{"compound": "low-density non-crystalline InGaZnO4 (mass density 5.24 g/cm³)", "system": "O atom (bonded to 2 In and 1 Ga; 2.55 Å from the defect) at an O vacancy holding one H (charge +1; as H on metal; the missing O was bonded to 1 In and 2 Zn; nearest metals Zn at 1.8 Å, In at 2.2 Å, Zn at 2.9 Å, Ga at 3.1 Å and Ga at 3.2 Å)", "method": "DFT-r2SCAN", "remark": "such values missed their lab check; a learned potential made the glass", "quadrupole coupling C_Q of ¹⁷O [MHz]": 3.96, "field-gradient asymmetry η": 0.48}